r²SCAN run on monoclinic OsSbS in No. 14 finished: rms atomic displacement of osmium per Cartesian direction at 0 K = 0.025 Å, rms atomic displacement of antimony per Cartesian direction at 0 K = 0.030 Å, rms atomic displacement of sulfur per Cartesian direction at 0 K = 0.041 Å
r²SCAN run on orthorhombic Na2TeO4 in No. 60 finished: rms atomic displacement of sodium per Cartesian direction at 0 K = 0.066 Å, rms atomic displacement of tellurium per Cartesian direction at 0 K = 0.031 Å, rms atomic displacement of oxygen per Cartesian direction at 0 K = 0.058 Å
r²SCAN run on orthorhombic LiTiO(AsO4) in No. 62 finished: rms atomic displacement of lithium per Cartesian direction at 0 K = 0.101 Å, rms atomic displacement of titanium per Cartesian direction at 0 K = 0.039 Å, rms atomic displacement of arsenic per Cartesian direction at 0 K = 0.034 Å, rms atomic displacement of oxygen per Cartesian direction at 0 K = 0.060 Å
r²SCAN+rVV10 run on orthorhombic CsErZnTe3 in No. 63 finished: rms atomic displacement of cesium per Cartesian direction at 0 K = 0.050 Å, rms atomic displacement of erbium per Cartesian direction at 0 K = 0.038 Å, rms atomic displacement of zinc per Cartesian direction at 0 K = 0.051 Å, rms atomic displacement of tellurium per Cartesian direction at 0 K = 0.041 Å
r²SCAN run on cubic Sc2Ni in No. 227 finished: rms atomic displacement of scandium per Cartesian direction at 0 K = 0.051 Å, rms atomic displacement of nickel per Cartesian direction at 0 K = 0.055 Å
r²SCAN+rVV10 run on AgIn5S8 in P-42m finished: rms atomic displacement of silver per Cartesian direction at 0 K = 0.058 Å, rms atomic displacement of indium per Cartesian direction at 0 K = 0.043 Å, rms atomic displacement of sulfur per Cartesian direction at 0 K = 0.055 Å
r²SCAN run on A-type Pr2O3 in No. 164 finished: rms atomic displacement of praseodymium per Cartesian direction at 0 K = 0.033 Å, rms atomic displacement of oxygen per Cartesian direction at 0 K = 0.059 Å
r²SCAN run on tetragonal Sr2HfO4 in No. 138 finished: rms atomic displacement of strontium per Cartesian direction at 0 K = 0.041 Å, rms atomic displacement of hafnium per Cartesian direction at 0 K = 0.027 Å, rms atomic displacement of oxygen per Cartesian direction at 0 K = 0.062 Å